DFT results

compound; space group; method; remark; result
triclinic Ti-Mo compound Ti₅Mo; P1̄; r²SCAN; -; "elastic constant C45 -2.4 GPa; elastic constant C46 1.8 GPa; elastic constant C56 4.4 GPa"
monoclinic Mg₄MnS₅ (magnesium manganese sulfide); C2/m; r²SCAN; -; maximum spin moment within an atomic sphere 4.39 Bohr magnetons
monoclinic C₁₂H₁₉N₃O₅; C2; r²SCAN+rVV10 shifted to the HSE06 gap; -; "photon energy at which the direct absorption coefficient reaches 1 μm⁻¹ 4.86 eV; calculated blueshift of the absorption onset from the bandgap 0.03 eV; photon energy at which the direct absorption coefficient reaches 10 μm⁻¹ 4.86 eV; optical absorption coefficient for vertical transitions at a wavelength of 589 nm 0.00 per μm; ideal solar cell efficiency for a 0.5 μm thick absorber with direct absorption only 0.0 %"
trigonal SrPbHgCl₆ (strontium lead mercury chloride); P3̄1c; r²SCAN+rVV10; -; barycentre of the filled part of the Cl 3p band referenced to the valence band edge E_v -1.82 eV
rhombohedral Ba₂TeS; R3̄m; r²SCAN+SOC; -; "magnitude of the valence-band spin splitting 0.00 meV; linear spin-splitting coefficient for holes 0.00 eV Å; spin-orbit-induced spin splitting in the conduction band 0.00 meV; conduction-band spin-splitting coefficient α 0.00 eV Å"
orthorhombic manganese sulfate; Pnma; r²SCAN+U; -; "electron m* (∥ a) 0.58 mₑ; electron effective mass m_e* along the c direction 0.61 mₑ; electron effective mass along b 0.66 mₑ"
monoclinic Nb-Pt-Ga compound Nb₃Pt₄Ga₂; C2/m; r²SCAN; -; "elastic constant C11 326 GPa; elastic constant C12 164 GPa; elastic constant C13 190 GPa; elastic constant C22 385 GPa; elastic constant C23 151 GPa; elastic constant C33 323 GPa"
10H-silicon carbide; P3m1; r²SCAN shifted to the HSE06 gap; -; "photon energy at which the direct absorption coefficient reaches 1 μm⁻¹ 4.66 eV; calculated blueshift of the absorption onset from the bandgap 1.76 eV; photon energy at which the direct absorption coefficient reaches 10 μm⁻¹ 5.38 eV; optical absorption coefficient for vertical transitions at a wavelength of 589 nm 0.00 per μm; ideal solar cell efficiency for a 0.5 μm thick absorber with direct absorption only 0.0 %"
trigonal ErTmO₂S; P3m1; r²SCAN; 4f levels left out; calculated min. direct gap 3.65 eV
hexagonal La-Rh-Pt-In compound LaRhPtIn; P6̄m2; r²SCAN; -; ΔE_f -0.84 eV/atom
tetragonal Hf-Pt compound Hf₃Pt₅; P4/mmm; r²SCAN; -; "unscreened free-electron (Drude) plasma energy 4.73 eV; smallest principal Drude plasma energy ħω_p 3.83 eV; lowest-energy plasmon 12.10 eV; solar energy absorption of an opaque layer 51 %; visible transmittance T_vis at a film thickness of 10 nm 38 %; spectral width of the indefinite-permittivity range 0.00 eV"
Ba2MgPt4Sb3; P-4m2; r²SCAN; -; "real part of the dielectric constant at a wavelength of 633 nm 0.65; dielectric loss factor ε″ at 633 nm wavelength 14"
La3Pd4Al2; C2/m; r²SCAN; -; worst-axis resistivity scaling figure of merit ρ_0 × λ 27.1 ×10⁻¹⁶ Ω m²
monoclinic Cr₃Mn₃P₂ (chromium manganese phosphide); C2; r²SCAN; -; "Cr-3d N(E_F) per eV per Cr atom 0.57; Mn-3d N(E_F) per eV per Mn atom 0.64; P-3p N(E_F) per eV per P atom 0.16"
RbMgBi; P4/nmm; r²SCAN shifted to the HSE06 gap+SOC; -; "calculated blueshift of the absorption onset from the bandgap 0.26 eV; photon energy at which the direct absorption coefficient reaches 10 μm⁻¹ 1.87 eV; optical absorption coefficient for vertical transitions at a wavelength of 589 nm 16 per μm; ideal solar cell efficiency for a 0.5 μm thick absorber with direct absorption only 8.0 %"
orthorhombic Sc-Mn-Zn compound Sc₆Mn₂Zn; Immm; r²SCAN; -; "average Bader volume of Sc 15.7 Å³; average Bader volume of Mn 30.0 Å³; average Bader volume of Zn 34.5 Å³"
NaCl-type holmium phosphide; -; r²SCAN; -; "real part of the dielectric constant at a wavelength of 633 nm 7.4; dielectric loss factor ε″ at 633 nm wavelength 10"
triclinic C₁₆H₂₆Cl₂N₂O₁₆; P1̄; r²SCAN+rVV10; -; energy separation ΔE to the next valence band 0.45 eV
UV2Se6; C2/m; r²SCAN+rVV10; -; "volume magnetization μ_0M 0.21 T; spin polarization at E_F 99 %"
K2TcF6; P-3m1; r²SCAN; -; "avg. Bader charge (K) 0.92 e; avg. Bader charge (Tc) 2.39 e; avg. Bader charge (F) -0.70 e"
monoclinic nickel phosphorus trisulfide; C2/m; r²SCAN+rVV10 shifted to the HSE06 gap; -; "long-wavelength index of refraction 2.65; high-frequency dielectric constant 7.03; RI at 589 nm 2.87; Δn (long-wavelength limit) 0.478; birefringence at 589 nm 0.632; Abbe coefficient 8.0"
triclinic MnGe₃Cl₈; P1; HSE06; -; calculated energy band gap 3.86 eV
Ba2NiTaO6; Fm-3m; r²SCAN+U; -; net spin moment 0.10 μB/atom
Y6Co2Sn; Immm; r²SCAN; -; "n(Y 4d) per atom summed over filled states 2.1; occupied Y 4d band centre relative to E_F -1.53 eV; n(Co 3d) per atom summed over filled states 7.9; occupied Co 3d band centre relative to E_F -1.86 eV; n(Sn 5s) per atom summed over filled states 1.4; occupied Sn 5s band centre relative to E_F -7.67 eV"